compound, space group, theory, result
NaSrVF6, P312, r²SCAN+U, ΔE to next VB (same spin) 0.00 eV
Y4SbAs2P, P2/m, r²SCAN+rVV10, N(EF) 0.087 per eV per atom
RbTmSiSe4, P21/m, r²SCAN+rVV10, electron mass parallel to the b-axis 0.41 m0; electron effective mass along a 0.61 m0; effective mass of electrons along the ab-plane normal 23 m0
ZrCo4Pt, F-43m, r²SCAN, imaginary dielectric function ε2 (interband only) at 0.5 eV 81; imaginary dielectric function ε2 (interband only) at 0.75 eV 57; imaginary dielectric function ε2 (interband only) at 1 eV 65; imaginary dielectric function ε2 (interband only) at 1.25 eV 52; imaginary dielectric function ε2 (interband only) at 1.5 eV 33; imaginary dielectric function ε2 (interband only) at 2 eV 17